DFT results

transfer of C2H4 from adsorbed Ru(C2H4) to the Ru(0001) surface, leaving a Ru adatom was studied in rev-vdW-DF2 (remark: this method puts whole depositions too far uphill), where its reaction energy (each species adsorbed separately) equals -0.03 eV.